| formula | symmetry | case | functional | result |
|---|---|---|---|---|
| MgPbSe2 | R3m | - | MACE-MPA-0 (machine-learned potential) | lowest optical-branch frequency at the BZ center (negative for an imaginary mode) 59.84 cm^-1 |
| Ba2Pd6AlB | C2/m | neutral vacancy on the barium sublattice, relative to the pure elements, supercell of 30 atoms | r²SCAN | defect formation energy 3.23 eV |